{"compound": "MnTi4Se8", "space_group": "I-4m2", "system": "neutral missing titanium atom, supercell size: 26 atoms, reference: pure elements", "method": "r²SCAN", "defect formation energy [eV]": 3.69}
{"compound": "Ru6CoAg", "space_group": "P4/mmm", "system": "neutral Ag-on-Co antisite, 32-atom cell, from the pure elements", "method": "MACE-MPA-0 (machine-learned potential)", "defect formation energy [eV]": 1.91}
{"compound": "Zn2AuPt5", "space_group": "Pbam", "system": "neutral zinc antisite on the platinum site (site 3 of 3), supercell size: 32 atoms, reference: pure elements", "method": "HSE06", "remark": "doubtful: it includes the strain energy of another functional's geometry", "defect formation energy [eV]": -0.89}
{"compound": "Al6AsSb5", "space_group": "Pmm2", "system": "neutral missing antimony atom (site 2 of 3), supercell size: 48 atoms, reference: pure elements", "method": "PBEsol", "remark": "doubtful", "defect formation energy [eV]": 3.20}
{"compound": "Sc2ZrO", "space_group": "Cmmm", "system": "neutral Sc vacancy, 36-atom cell, from the pure elements", "method": "HSE06", "remark": "doubtful: it includes the strain energy of another functional's geometry", "defect formation energy [eV]": 2.45}
{"compound": "CuThKS3", "space_group": "Cmcm", "system": "neutral missing thorium atom, supercell size: 36 atoms, reference: pure elements", "method": "r²SCAN", "defect formation energy [eV]": 10.26}
{"compound": "WMnO4", "space_group": "Cmcm", "system": "neutral hydrogen in an interstitial position, supercell size: 36 atoms, reference: pure elements", "method": "r²SCAN", "remark": "not the ground state", "defect formation energy [eV]": 1.39}
{"compound": "BiZrSc", "space_group": "I4/mmm", "system": "neutral missing bismuth atom, supercell size: 30 atoms, reference: pure elements", "method": "HSE06", "remark": "doubtful: it includes the strain energy of another functional's geometry", "defect formation energy [eV]": 4.14}
{"compound": "Zn6Hf2Y", "space_group": "P6/mmm", "system": "neutral yttrium antisite on the zinc site, supercell size: 27 atoms, reference: pure elements", "method": "MACE-MPA-0 (machine-learned potential)", "defect formation energy [eV]": 2.17}
{"compound": "La5Ti2O12", "space_group": "C2/m", "system": "neutral Ti vacancy, 38-atom cell, from the pure elements", "method": "PBEsol", "defect formation energy [eV]": 15.28}
{"compound": "GaZr3O", "space_group": "Cmcm", "system": "neutral missing zirconium atom (14-fold site), supercell size: 30 atoms, reference: pure elements", "method": "HSE06", "remark": "doubtful: it includes the strain energy of another functional's geometry", "defect formation energy [eV]": 2.52}
{"compound": "Cd4Zn3S6Se", "space_group": "R3m", "system": "neutral Se-on-S antisite (site 1 of 6), 42-atom cell, from the pure elements", "method": "PET-OMat-S (machine-learned potential)", "defect formation energy [eV]": 0.18}